First-principles data

We ran HSE06 on the (101) face of NiAuIn$_4$ in P4/mmm (11.0 Å slab) (remark: doubtful: it includes the strain energy of another functional's geometry) and found that its surface energy is 0.8 J/m2. When the (110) face of TiAuAl in I4mm (4.1 Å slab) is calculated with r2SCAN, the surface energy is 1.5 J/m2. When the (100) face of ordered Ga$_{0.8}$Al$_{0.2}$Sb in I-4m2 (8.7 Å slab) is calculated with PBEsol, the surface energy is 0.6 J/m2. We ran PBEsol on the (010) face of CaV$_2$O$_6$ in C2/c (9.8 Å slab) and found that its surface energy is 0.5 J/m2. We ran HISS on the (010) face of SrWO$_4$ in P2/c (17.3 Å slab) (remark: doubtful: it includes the strain energy of another functional's geometry) and found that its surface energy is 0.5 J/m2. We ran LDA on the (11-20) surface of BaGeAs in P-6m2 (18.3 Å film) and found that its surface energy is 0.4 J/m2. When the (11-20) face of InAlO$_3$ in R3c (7.7 Å slab) is calculated with PBEsol, the surface energy is 1.4 J/m2. We ran PET-MAD-S 1.6 (machine-learned potential) on the (11-20) face of VTa$_2$NbC$_4$ in R3m (7.7 Å slab) and found that its surface energy is 3.5 J/m2.